MnTi$_{3}$O$_{8}$ (#186) / r2SCAN+U shifted to the HSE06 gap / ordinary index n$_{o}$ at 589 nm (E ⊥ c): 2.51 / RI at 589 nm (along c): 2.41